Calculated properties

| Formula | Symmetry | Method | Result |
|---|---|---|---|
| FeSr2TlO5 | Cmc21, No. 36 | r²SCAN+U | a-axis electron effective mass 0.35 m₀; me* along c 0.42 m₀; b-axis electron effective mass 0.63 m₀ |
| Ga2AgY6 | Immm, No. 71 | r2SCAN | gallium 4p occupation number per atom 2.6; normalized first moment of the occupied Ga 4p projected density of states about EF -1.67 eV |